Computed values

crystal & space group & case & theory & result \\
\hline
Ca2 Ir1 Pd1 Sn4 & Amm2, no. 38 & - & DFT (r2SCAN) & intensity reflection coefficient at 450 nm 48 %; intensity reflection coefficient at 550 nm 47 %; intensity reflection coefficient at 633 nm 49 %; intensity reflection coefficient at 650 nm 49 % \\
Li1 Na3 Ni1 O6 Te1 & C2, no. 5 & - & r²SCAN+U & average electron effective mass 0.48 m0 \\
Ga1 Mg1 Mo1 O4 & Imma, no. 74 & - & r²SCAN+U & nearest-neighbour Ga–O distance 1.86 Å; nearest-neighbour Mg–O distance 2.08 Å; nearest-neighbour Mo–O distance 2.12 Å \\
Dy1 Ni10 Si2 & P4/nmm, no. 129 & - & DFT (r2SCAN) & Re ε_r at 633 nm wavelength -5.4; imaginary permittivity ε″ at 633 nm 23 \\
Ga5 Ir6 Sc1 & Immm, no. 71 & 193Ir Mössbauer effect & DFT (r2SCAN) & average isomer shift relative to Ir metal -1.02 mm/s \\
Fe1 Ir1 O4 & I41md, no. 109 & - & r²SCAN+U & formation energy -1.24 eV/atom \\
O9 Ra3 Ta2 V1 & P-3m1, no. 164 & - & r²SCAN+U & energy separation to the next valence band of the same spin 0.08 eV \\
Au1 Ni5 Zn6 & Cmmm, no. 65 & - & DFT (r2SCAN) & density of states at the Fermi level 0.26 per eV per atom \\
α-AgSbS2 & C2/c & - & DFT (r2SCAN) & hole mass along the b-axis 1.2 m0; hole effective mass at 4° from the normal to the ab plane 1.3 m0; hole effective mass at 4° from the a axis 2.2 m0 \\
Pt3 Zr7 & P63mc, no. 186 & - & DFT (r2SCAN) & atomic volume 21.6 Å3/atom \\
C26H28Cl2CuN4Se4 & P-1, no. 2 & - & r²SCAN+rVV10 & net magnetization 0.00 μ_B/atom \\
Ga1 Sc3 Zn2 & P-3m1, no. 164 & - & DFT (r2SCAN) & ħω_p 3.56 eV; rms band velocity at the Fermi level 3.41 ×10⁵ m/s; ρ·λ 15.7 ×10⁻¹⁶ Ω m²; lowest Drude plasma frequency 3.52 eV; max. plasma freq. 3.58 eV; product of resistivity and electron mean free path along the most favourable axis 15.5 ×10⁻¹⁶ Ω m² \\